Calculated properties

## TaBi2SbO10 (P4mm)
PBEsol results
lattice parameter a: 5.448 Å
lattice constant c: 9.792 Å
density: 5.031 g cm⁻³
⟨d$_{NN}$⟩: 1.953 Å
minimum first-shell distance around O: 1.821 Å
longest O bond length in the first coordination shell: 2.041 Å

## ordered MnGa$_{0.5}$Al$_{0.5}$Sn (P4mm, no. 99), (110)-layered antiferromagnetic order
PBE results
D(E) averaged from about 0.4 eV below to about 0.4 eV above E$_F$: 0.657 states/eV per atom
maximum spin magnetic moment on a single atom: 2.417 μB
energy relative to the FM-initialized state: 63.22 meV per Mn atom

## Ag$_3$CuCo$_2$Sn$_2$ (Amm2, no. 38)
PBEsol results
remark: doubtful
D(E) averaged from about 0.2 eV below to about 0.2 eV above E$_F$: 0.754 states/eV per atom

## PdNiSn$_2$ (Pmc2$_1$, no. 26)
PET-OMat-S (machine-learned potential) results
K$_0$: 99 GPa